r2SCAN+rVV10 run on amorphous phase of La₂Si₂O₇, one Kr atom, guest stationary in the most stable position of one cell, its centre 2.86 Å from the nearest atom of the empty glass, nearest guest–host pair Kr–O at 3.01 Å (remark: a learned potential made the glass) finished: Kr Bader charge = 0.01 e, maximum host-atom displacement = 0.35 Å, glass deformation energy E_def = 0.10 eV